First-principles data

Within HSE06 (relaxed in HSE06), O at an interstitial site in low-density amorphous InGaZnO₄, ρ = 4.75 g cm⁻³ (site forming a peroxide O–O dimer in charge state 0, first O bound to In (2.17 Å) and In (2.25 Å), second to Zn (2.09 Å) and In (2.16 Å)) (remark: a learned potential made the glass; not checked against measurements, and a related check on crystals missed; the RPA puts such levels lower in energy; one site in one model; includes a lasting rearrangement of the glass) is found to have a transition level below conduction band (0/-2) of 1.02 eV.